Formula  Space group  System  experimental value  Method  Remark  E$_{form}$ [eV/atom]
ordered Sn$_{1.5}$Ge$_{1.5}$N$_{4}$  #6  -  -  PET-OMAD-S (machine-learned potential)  -  0.04
GeYSbS$_{4}$  #119  -  -  MACE-MPA-0 (machine-learned potential)  -  -0.81
Mg$_{2}$Co$_{3}$Ni$_{3}$C$_{2}$  #47  -  -  GGA-PBEsol  -  -0.12
Ga5AlP6  P3m1  -  -  GGA-PBEsol  -  -0.43
BaWSb$_{2}$  #139  -  -  GGA-PBEsol  -  -0.25
WReS3Te  P3m1  -  -  PET-OMat-S (machine-learned potential)  doubtful: it includes the strain energy of another functional's geometry  -0.30
PVSe2Te2  P2/m  -  -  PBE+D3(BJ)  -  -0.22
Ti5SnAs6  C2/m  -  -  GGA-PBE  -  -0.64
BiRuAl$_{2}$O$_{6}$  #146  -  -  GGA-PBEsol  -  -1.95
Sr2PbGeO6  P4/mmm  -  -  MACE-MPA-0 (machine-learned potential)  -  -2.02
Nb$_{2}$S$_{5}$  #65  -  -  GGA-PBEsol  doubtful: it includes the strain energy of another functional's geometry  -0.63
Zr$_{2}$Ti$_{4}$NbN$_{7}$  #166  -  -  PET-OMAD-S (machine-learned potential)  -  -1.83
TaWS$_{4}$  #187  -  -  GGA-PBE  doubtful: it includes the strain energy of another functional's geometry  -1.00
TiCrTe$_{2}$  #164  -  -  r²SCAN  doubtful: it includes the strain energy of another functional's geometry  -0.55
SnPt$_{3}$S$_{4}$Se$_{4}$  #10  -  -  GGA-PBE  doubtful: it includes the strain energy of another functional's geometry  -0.35
Zr$_{2}$Cd  #139  -  -  MACE-MPA-0 (machine-learned potential)  -  -0.13
Sr2ZrHfO6  P4mm  -  -  GGA-PBEsol  -  -3.42
SrZrNi$_{4}$Si$_{4}$  #99  -  -  r²SCAN  doubtful: it includes the strain energy of another functional's geometry  -0.67
KO  #189  -  K2O2 (Cmce): formation enthalpy = -495.8 kJ/mol (298 K)  LAK  -  -1.26
Ti$_{2}$HfCN$_{2}$  #107  -  -  GGA-PBEsol  -  -1.64
Na$_{2}$Te  #194  -  Na2Te (cubic, Fm-3m): formation enthalpy = -353 kJ/mol (298 K)  SevenNet-l3i5 (machine-learned potential)  -  -0.88
W2S3Se  P-6m2  P-6m2 order with 20% unlike pairs  -  LDA  doubtful: it includes the strain energy of another functional's geometry  -0.91
TlFeW2O8  P2/c  -  -  PBE+U  -  -1.95
Pb$_{3}$Ge$_{5}$  #156  -  -  GGA-PBEsol  -  0.25
Y$_{2}$MnFeO$_{6}$  #187  -  -  GGA-PBEsol  not the ground state  -2.55
MoSnO4  Pmn21  -  -  GGA-PBEsol  -  -1.79
Hf$_{2}$ZrTiO$_{8}$  #25  -  -  GGA-PBEsol  -  -3.44
SnMoS$_{4}$  #187  -  -  PBE+D3(BJ)  -  -0.54
LaScO3  P3m1  -  -  revTPSS  doubtful: it includes the strain energy of another functional's geometry  -3.35
Ga3Ni2  P-3m1  -  -  GGA-PBE  -  -0.41
Sr$_{2}$NiGe$_{2}$O$_{7}$  #18  -  -  PBE+U  -  -2.47
PbSn  #166  initialized in the R3m phase  -  r2SCAN+rVV10  -  0.14